Relaxed structures from a DFT study of the gas-phase ligand exchange HfHI3 + AlH3 → HfH2I2 + AlH2I

They can include metastable forms and fragments. Learned potentials proposed many of the starting structures.

The reactants' complex (1 Al, 4 H, 1 Hf and 3 I atoms, singlet), relaxed in ωB97X-D3(BJ):
9
pbc="F F F"
Hf 0.073 -0.909 0.365
H -0.692 0.961 0.853
I -2.349 -1.926 0.808
I 1.361 -2.497 -1.342
I 1.417 -0.885 2.664
Al -0.122 1.519 -0.609
H 1.269 0.664 -0.282
H -0.24 2.965 -1.189
H -0.716 0.109 -1.267
